First-principles data

YNi2Ga, (11-20) film, about 12 Å thick (on the ordered crystal's own axes); MVS; density of states within about 0.2 eV of the Fermi level: 0.692 states/eV per atom
InSc₆N₇ (I4/mmm); PBEsol; bulk modulus: 207 GPa
Rh4Co (C2/m), (001) surface, 5.6 Å film; r²SCAN; density of states within about 0.2 eV of the Fermi level: 1.254 states/eV per atom; spin polarisation near the Fermi level: -15.62 %; largest spin moment on one atom: 2.208 μB
Mg₂SrP₂ (P-3m1), (11-20)-oriented surface, 12.8-Å-thick slab; r²SCAN; ionization potential: 4.45 eV
Al₄Pt₂Ru (R-3m); r2SCAN+rVV10; density of states within about 0.4 eV of the Fermi level: 0.276 states/eV per atom
Ga₃AuNi₄ (P4/mmm); r2SCAN+rVV10; density of states within about 0.4 eV of the Fermi level: 0.476 states/eV per atom
Ca3La2 (R-3m), neutral La-on-Ca antisite (next to 12 Ca), 35-atom cell, Ca-rich; r2SCAN+rVV10; formation energy: 0.37 eV
Au₂Ca₂Ba (I4/mmm), (100)-oriented surface, 4.8-Å-thick slab; SevenNet-0 (machine-learned potential); surface energy: 0.20 J/m²